Simulation summary

compound & symmetry & system & method & surface energy [J/m^2] \\
\hline
FeAlN2 & Pna21 & (120) surface & r2SCAN & 1.94 \\
V$_{2}$Bi$_{24}$O$_{41}$ & P222 & (001) face & r2SCAN & 0.60 \\
ReMoSi$_{2}$ & P2$_{1}$ & (021) face & r2SCAN & 2.52 \\
MnMgSe$_{2}$ & P$\bar{4}$m2 & (111) face & r2SCAN & 0.71 \\
Nb6IrSi & Pm-3 & (210) surface & r2SCAN & 2.45 \\
TiBeSi & P63/mmc & (11-24) surface & r2SCAN & 2.09 \\
HfTiNb4O8N4 & Pc & (100) surface & r2SCAN & 1.31 \\
InMg$_{2}$AgSe$_{4}$ & Cm & (111) face & r2SCAN+rVV10 & 0.56 \\